{"formula": "NaSbBr₂F₄", "sg": "P4₂/m", "xc": "hybrid DFT (HSE06)", "theoretical minimum direct band gap [eV]": 4.05, "theoretical band gap including spin-orbit coupling [eV]": 3.78, "theoretical E_g^dir (with SOC) [eV]": 4.01}
{"formula": "BaZrWN₄", "sg": "P2₁/m", "xc": "DFT (r2SCAN)", "theoretical minimum direct band gap [eV]": 2.22, "theoretical band gap including spin-orbit coupling [eV]": 2.20}
{"formula": "Rb₂KNbOF₅", "sg": "I4mm", "xc": "hybrid DFT (HSE06)", "theoretical minimum direct band gap [eV]": 2.99}
{"formula": "KMnAsCl6", "sg": "P312", "xc": "hybrid DFT (HSE06)", "theoretical minimum direct band gap [eV]": 4.40}
{"formula": "pyrochlore Tm₂Mn₂O₇", "xc": "r2SCAN+U", "remark": "4f levels left out", "theoretical minimum direct band gap [eV]": 1.88}
{"formula": "MnV4Se8", "sg": "F-43m", "xc": "hybrid DFT (HSE06)", "theoretical minimum direct band gap [eV]": 1.11}
{"formula": "SrCaN4", "sg": "C2", "xc": "hybrid DFT (HSE06)", "theoretical minimum direct band gap [eV]": 0.99}
{"formula": "Ba₅Ta₂O₉Cl₂", "sg": "P6₃/mmc", "xc": "hybrid DFT (HSE06)", "theoretical minimum direct band gap [eV]": 4.99, "theoretical band gap including spin-orbit coupling [eV]": 4.99, "theoretical E_g^dir (with SOC) [eV]": 4.99}
{"formula": "Rb₃ZnMn₂F₉", "sg": "P3̄m1", "xc": "hybrid DFT (HSE06)", "theoretical minimum direct band gap [eV]": 5.23}
{"formula": "AlAsO₄", "sg": "Cmmm", "xc": "DFT (r2SCAN)", "theoretical minimum direct band gap [eV]": 2.32}
{"formula": "CuCrRuO₆", "sg": "P3̄1c", "xc": "hybrid DFT (HSE06)", "theoretical minimum direct band gap [eV]": 0.46}
{"formula": "C₉H₁₀N₂O₄", "sg": "P1̄", "xc": "hybrid DFT (HSE06)", "theoretical minimum direct band gap [eV]": 2.99, "theoretical band gap including spin-orbit coupling [eV]": 2.99}
{"formula": "C₂₅H₂₇N₃O₄", "sg": "P1", "xc": "hybrid DFT (HSE06)", "theoretical minimum direct band gap [eV]": 3.14, "theoretical band gap including spin-orbit coupling [eV]": 3.14}
{"formula": "scheelite-type HfSiO₄", "sg": "I4₁/a", "xc": "hybrid DFT (HSE06)", "theoretical minimum direct band gap [eV]": 6.89, "theoretical band gap including spin-orbit coupling [eV]": 6.71, "theoretical E_g^dir (with SOC) [eV]": 6.87, "measured": "HfSiO4 (amorphous): band gap = 6.0 eV"}
{"formula": "NaPr₂(SO₄)₂F₃", "sg": "C2/c", "xc": "DFT (r2SCAN)", "remark": "4f levels left out", "theoretical minimum direct band gap [eV]": 7.01}
{"formula": "Ga₂PaCl₈", "sg": "C2/m", "xc": "hybrid DFT (HSE06)", "theoretical minimum direct band gap [eV]": 3.07}